Ca₂Pt₄P₃(001) slab in I4̄m2, terminated by half a layer of Ca over Pt / r2SCAN / work function: 3.26 eV
VFe₄AlSi₂(101̄1) slab in R3̄m, terminated by Al over Fe / r2SCAN / work function: 3.94 eV
high-temperature V₃O₅(101̄) slab in C2/c, terminated by half a layer of O over O and V / r2SCAN / work function: 4.66 eV
Ru2MnAl in Fm-3m, (111) surface, ending in half a plane of Ru over Mn / r2SCAN / work function: 4.32 eV
Ti₃Ga₂Al(001) slab in Cmmm, terminated by 3 Ti over Ga₂Al / r2SCAN / work function: 4.60 eV
Nb₂VC₂(201̄) slab in C2/m, terminated by Nb over NbC₂ / r2SCAN / work function: 3.90 eV
TiW₅(010) slab in Cmmm, terminated by TiW over 2 W / r2SCAN / work function: 3.86 eV
Cu₃Zn(100) slab in Pm3̄m, terminated by CuZn over 2 Cu / r2SCAN / work function: 4.33 eV
Mg₄CuGa(110) slab in I422, terminated by Mg over CuGa / r2SCAN / work function: 3.69 eV
CaPt₂Al₂(001) slab in I4/mmm, terminated by Pt over 2 Al / r2SCAN / work function: 4.34 eV
La₂Mg₄PtAg(001) slab in Amm2, terminated by La over 2 Mg and Ag / r2SCAN / work function: 2.69 eV
Nb₄NiSi(001) slab in P4/mcc, terminated by 4 Nb over NiSi / r2SCAN / work function: 4.08 eV